Computed values

Within r²SCAN, calcium ferrite-type SrSc<sub>2</sub>O<sub>4</sub> is found to have a field gradient Vzz (Sr) of -5.13 ×10²¹ V/m², a field gradient's asymmetry (Sr) of 0.75, a quadrupole coupling size (Sr) of 37.9 MHz and a highest NQR line (Sr) of 6.01 MHz.

ZrRhIrGa (space group I-4m2) was studied in r²SCAN, where its field gradient Vzz (Ga) equals 0.85 ×10²¹ V/m², its field gradient's asymmetry (Ga) equals 0.00, its quadrupole coupling size (Ga) equals 3.50 MHz and its highest NQR line (Ga) equals 1.75 MHz.

Within r2SCAN+rVV10, BiSn3S6 (space group P21/m) is found to have an elastic constant (C44) of 14.0 GPa, an elastic constant (C55) of 20.0 GPa, an elastic constant (C66) of 28.4 GPa, an elastic constant (C15) of 5.5 GPa, an elastic constant (C25) of 6.9 GPa and an elastic constant (C35) of 1.3 GPa.

Mn<sub>3</sub>Fe<sub>5</sub> (space group Cmmm) was studied in r²SCAN, where its formation energy equals 0.08 eV/atom.

Within r2SCAN+rVV10, CsLuP<sub>2</sub>Se<sub>7</sub> (space group C2) is found to have a gap slope with pressure of -44.1 meV/GPa, a computed gap slope with log volume of 0.76 eV, a computed least direct gap slope with log volume of 0.76 eV and a hydrostatic bulk modulus of 17.2 GPa.

Zr<sub>2</sub>Mo<sub>3</sub>Mn (space group R-3m) was studied in r²SCAN, where its mean spins with what they induce (Mn) equals 1.86 μB.

Within r2SCAN+U, Mn<sub>2</sub>O(PO<sub>4</sub>) (space group P-1) is found to have a mean electron effective mass of 9.70 m_e.

Within r2SCAN+rVV10, Cs<sub>2</sub>Te (space group Pnma) is found to have a hole mass (along a) of 0.98 m_e, a hole mass (along b) of 2.6 m_e and a hole mass (along c) of 2.6 m_e.